formula  space group  system  method  remark  substitutional energy [eV]
PbSiC₂  P4̄m2  point defect Ge_Si, 1 in every 8 substituted  PBE+D3(BJ)  doubtful: it includes the strain energy of another functional's geometry  1.05
Zr₂InC MAX phase  P6₃/mmc  point defect B_C, 1 in every 8 substituted  LAK  doubtful: it includes the strain energy of another functional's geometry  1.06
Zn₃SSeTe  P3m1  point defect Bi_S (site 2 of 2), 1 in every 6 substituted  r2SCAN+rVV10  doubtful: it includes the strain energy of another functional's geometry  3.28
NbWGeSi₃  Pm  point defect Sb_Si (next to 4 Ge, 3 Nb, 1 Si and 2 W), 1 in every 12 substituted  PBE  doubtful: it includes the strain energy of another functional's geometry  1.74